## InGaSe2, sheet, +3% biaxial strain in its plane
GGA-PBEsol results
energy relative to the unstrained structure: 13.44 meV/atom
average in-plane stress σ2D (+ tensile, − compressive): 2.134 N/m

## Li2BiNbO6 (R3, rhombohedral)
GGA-PBE results
remark: doubtful: it includes the strain energy of another functional's geometry
enthalpy of formation: -1.84 eV atom⁻¹

## ZnCdSi2O6 (R3, rhombohedral), at p = 10 GPa
GGA-PBEsol results
average volume per atom: 9.3 Å³ per atom

## Se5S (P1, triclinic)
r²SCAN+D3(BJ) results
conduction-band effective mass: 0.27 m_0